{"compound": "m-Hf0.5Zr0.5O2 (-111) slab in vacuum (P21/c, 2 cation layers)", "system": "alternating Hf/Zr layers, 4 substitution(s) of 2 F for one O per 44 Å² cell on each side", "method": "r²SCAN+rVV10", "remark": "the same calculation in HSE06 missed its lab check; it may have no barrier to the lower form; only metastable; the k-mesh can miss a band edge", "bulk-referenced ionization potential on the side with the higher vacuum level [eV]": 10.22, "IP (bulk VBM, lower-vacuum-level side) [eV]": 9.67}